With TASK, we obtain for a two-dimensional crystal of orthorhombic SiAs2 (Pbam, no. 55) (3-layer slab) an E_vac − E_CBM of 3.45 eV.
Calculations on the (100) surface of Cs3H2F (I4/mmm) (10.8 Å film) with rSCAN yield an E_vac − E_CBM of 0.69 eV.
Calculations on a two-dimensional crystal of O5 P1 V1 (P4/nmm, no. 129) (2-layer slab) with HISS yield an E_vac − E_CBM of 5.54 eV.
Calculations on O_S in a sheet of Mo2 S1 Se2 Te1 (1 out of 6) with GGA-PBEsol (remark: doubtful) yield an E_vac − E_CBM of 3.95 eV.
Calculations on a (11-20)-oriented Cl6 Cs1 Mg1 Tl1 surface (P312, no. 149) (thickness t = 6.6 Å) with LDA yield an E_vac − E_CBM of 5.30 eV.
Calculations on a two-dimensional crystal of Ge1 S4 Se6 Sn4 (Cm, no. 8) (1 monolayer) with r²SCAN+D3(BJ)-ATM yield an E_vac − E_CBM of 5.42 eV.
Calculations on a (010)-oriented Cd1 S3 Se1 Zn3 surface (Cm, no. 8) (thickness t = 3.9 Å) with GGA-PBEsol yield an E_vac − E_CBM of 3.40 eV.
Calculations on a (010)-oriented Pb4 S1 Se4 Sn1 surface (C2/m, no. 12) (thickness t = 8.5 Å) with GGA-PBEsol yield an E_vac − E_CBM of 3.66 eV.
With r²SCAN, we obtain for the (010) surface of Na2HgF4 (C2/m) (5.1 Å film) an E_vac − E_CBM of 3.79 eV.
With BEEF-vdW, we obtain for a two-dimensional crystal of Bi3 S4 Sb3 Te5 (P1, no. 1) (1 monolayer) (remark: doubtful) an E_vac − E_CBM of 4.46 eV.
Calculations on Se substituting for F in a sheet of UO2F2 (1 in 14) with HSE (remark: doubtful: the result may have an error that comes from the set-up or the analysis) yield an E_vac − E_CBM of 6.86 eV.
With HSE, we obtain for a (010)-oriented Fe1 S1 Se1 surface (P21/c, no. 14) (thickness t = 8.3 Å) an E_vac − E_CBM of 4.04 eV.
With r²SCAN, we obtain for the (010) surface of ZrTi2SiO8 (Cmmm) (9.7 Å film) an E_vac − E_CBM of 5.49 eV.
Calculations on a (001)-oriented Cu4 S4 Zr1 surface (I-42m, no. 121) (thickness t = 5.3 Å) with GGA-PBEsol yield an E_vac − E_CBM of 4.02 eV.
Calculations on a (001)-oriented anticotunnite Li2O surface (thickness t = 14.6 Å) with EV93 yield an E_vac − E_CBM of 1.14 eV.
Calculations on the (001) surface of Ca2MgO3 (Immm) (9.8 Å film) with LDA yield an E_vac − E_CBM of 1.57 eV.
Calculations on the (100) surface of In2Ga3Sb5 (I-4m2) (8.9 Å film) with r²SCAN yield an E_vac − E_CBM of 3.98 eV.
With GGA-PBEsol, we obtain for a (100)-oriented perovskite CaFeO3 surface (Pnma, no. 62) (thickness t = 5.3 Å) an E_vac − E_CBM of 5.37 eV.
With GGA-PBEsol, we obtain for a (110)-oriented Mg3 Mo1 N4 surface (C2/m, no. 12) (thickness t = 11.2 Å) an E_vac − E_CBM of 2.78 eV.
Calculations on a film, in (001) orientation, of TlCO2H (approximately 9 Å thick, with S on the outermost O sites) with HISS yield an E_vac − E_CBM of 3.37 eV.
Calculations on a sheet of ZnAs2F12 (P-1) (2 layers) with rVV10 yield an E_vac − E_CBM of 6.86 eV.
Calculations on a (11-20)-oriented Bi2 Hg1 surface (P-3m1, no. 164) (thickness t = 9.0 Å) with HSE yield an E_vac − E_CBM of 3.53 eV.
With optB86b-vdW, we obtain for Te_Se (site 1 of 6) in a sheet of Mo4 S4 Se6 W1 (1 out of 12) (remark: doubtful) an E_vac − E_CBM of 4.15 eV.
With N12, we obtain for a (11-20)-oriented Hg3 Te4 Zn1 surface (R3m, no. 160) (thickness t = 6.8 Å) an E_vac − E_CBM of 3.79 eV.
With SCAN, we obtain for a (11-20)-oriented As1 La1 S1 Sr1 surface (R3m, no. 160) (thickness t = 8.6 Å) an E_vac − E_CBM of 2.58 eV.
Calculations on a (100)-oriented Hf1 O4 W1 surface (P4/nmm, no. 129) (thickness t = 3.5 Å) with LDA yield an E_vac − E_CBM of 3.68 eV.
With r²SCAN, we obtain for the (100) surface of Cs2SnCl3Br (I4mm) (8.2 Å film) an E_vac − E_CBM of 2.40 eV.
Calculations on the (11-20) surface of SrCuBi (P63/mmc) (9.2 Å film) with HSE yield an E_vac − E_CBM of 2.98 eV.
With BEEF-vdW, we obtain for a (110)-oriented As1 In2 N1 surface (Pmc21, no. 26) (thickness t = 16.9 Å) an E_vac − E_CBM of 4.88 eV.
Calculations on a (11-20)-oriented Ba1 Sb2 Zn2 surface (P-3m1, no. 164) (thickness t = 9.1 Å) with r²SCAN yield an E_vac − E_CBM of 2.70 eV.
Calculations on a (010)-oriented Ir2 S3 surface (Pbcn, no. 60) (thickness t = 12.0 Å) with N12-SX yield an E_vac − E_CBM of 4.93 eV.
Calculations on the (11-20) surface of SrAlSiH (P3m1) (4.2 Å film) with r²SCAN+D3(BJ) yield an E_vac − E_CBM of 3.12 eV.